DFT-r2SCAN predicts that Sr3Ni4In4 in I-43m has a rigidity modulus of 30 GPa and a Young modulus of 77 GPa. the RPA on formation and cohesion (on r2SCAN's orbitals) predicts that Heusler Co2MnSi has a cohesive energy E_coh from ACFDT-RPA of 4.20 eV/atom. DFT-r2SCAN predicts that PdAg4Au7 in P-1 has a density of 15.45 g/cm^3, an energy above the lowest-energy combination of other phases of -1 meV per atom, an energy of cohesion of 3.38 eV/atom and a DOS(E_F) of 0.25 per eV per atom. DFT-r2SCAN gives a (112)-oriented surface of gamma-trititanium pentoxide an electron work function of 4.1 eV.